Calculated properties

[ωB97X-D3(BJ)] gaseous RuBr(CO)4, name: bromotetracarbonylruthenium: Ru–Br separation = 2.494 Å, shortest central atom–ligand distance d(Ru–C) = 1.904 Å, maximum centre-to-ligand Ru–C distance = 1.967 Å, smallest bromine–ruthenium–carbon angle = 85 °, ∠(Br–Ru–C)_max = 163 °, minimum bond angle θ(C–Ru–C) = 93 °
[binary-encounter-Bethe (BEB) theory on Hartree-Fock orbitals with an ωB97M-V threshold] gaseous IrClBr, name: bromochloroiridium (remark: not checked against measurements; Hartree-Fock's electronic state may differ from DFT's): maximum of the total ionization cross section σ_ion(E) for electron collisions = 11.5 Å², energy of the electron-impact ionisation cross-section maximum = 70 eV
[r2SCAN-D4//ωB97X-D3(BJ)] gas-phase dissociative electron attachment e⁻ + YCl2(NHMe) → YCl(NHMe)⁻ + Cl (remark: not checked against measurements): thermochemical threshold at 0 K = 4.53 eV
[r2SCAN] oxygen interstitial defect in amorphous In-Ga-Zn oxide of metal composition In:Ga:Zn = 3:1:1, at a site where it rests at charge 0 as a peroxide ion, with O bonded to In at 2.26 Å, In at 2.29 Å, In at 2.31 Å, and O bonded to In at 2.27 Å, In at 2.28 Å (remark: a learned potential made the glass; not checked against measurements, and a related check on crystals missed; the RPA puts such levels lower in energy; one site in one model): trap depth E_c − E_t (0/-2) = 0.07 eV